compound & space group & system & method & remark & work function φ [eV] \\
\hline
Ca4PdIn & C2/c & (001) surface, 5.6 Å film & DFT-PBEsol & - & 2.76 \\
Ni2TaTiSi2 & Amm2, No. 38 & (010) surface plane, 5.9 Å film & DFT-HSE06 & - & 4.45 \\
Mg2NbIr & F-43m & (110) surface, 13.5 Å film & DFT-r2SCAN & - & 3.88 \\
InZnAuBa & R3m, No. 160 & (11-20) surface plane, 6.8 Å film & optPBE-vdW & - & 3.04 \\
CuNiPdLa2 & P21/m, No. 11 & (001) surface plane, 14.0 Å film & DFT-PBEsol & - & 3.31 \\
Al4RuMo & Cmmm, No. 65 & (010) surface plane, 4.2 Å film & DFT-r2SCAN & doubtful & 3.50 \\
Ni2CoMo & Cmcm, No. 63 & (001) surface plane, 8.3 Å film & DFT-HSE06 & - & 5.14 \\
Ti6O & Cmmm, No. 65 & (010) surface plane, 4.1 Å film & WC & - & 2.91 \\
Au4Pd2Sr & I4/mmm, No. 139 & (100) surface plane, 10.4 Å film & HISS & - & 4.55 \\
Sn4Cu & P4/nbm, No. 125 & (100) surface plane, 12.6 Å film & PBEsol+D3(BJ) & doubtful: the cells may differ in a second way, such as a distortion that only some of them made, so their differences needn't come from the stated change & 4.13 \\
MoTi5 & P-1, No. 2 & (110) surface plane, 5.3 Å film & HSEsol & - & 3.88 \\
AlInSc & P-6m2, No. 187 & (11-20) surface plane, 13.9 Å film & N12-SX & - & 4.12 \\
SnGaTi4 & P-6m2, No. 187 & (11-20) surface plane, 4.6 Å film & DFT-HSE06 & - & 4.26 \\
AlZn3Y4 & R-3m, No. 166 & (10-10) surface plane, 7.2 Å film & r2SCAN+D3(BJ) & - & 3.34 \\
Au3GeSb & P-1, No. 2 & (100) surface plane, 8.5 Å film & DFT-r2SCAN & - & 4.66 \\
VCr2 & Cmcm & (010) surface, 6.1 Å film & DFT (LDA) & - & 4.76 \\